[ωB97M-V//ωB97X-D3(BJ)] the gas-phase ion-pair formation e⁻ + TaH → Ta⁺ + H⁻ + e⁻ (remark: not checked against measurements; includes a large, rough spin-orbit shift; a ground state's spin is unsure; an atom's spin-orbit lowering may be too small): thermochemical threshold E_th(0 K) = 9.28 eV
[PBE0-D3(BJ)//ωB97X-D3(BJ)] the gas-phase dissociative ionization e⁻ + WO2Et2 → W(O)Et2⁺ (rearranged) + O + 2 e⁻ (remark: not checked against measurements): thermochemical threshold E_th(0 K) = 13.88 eV